formula & symmetry & functional & bulk modulus B$_{0}$ [GPa] \\
\hline
Cs2SiTe4 & C2/m & r2SCAN+rVV10 & 13 \\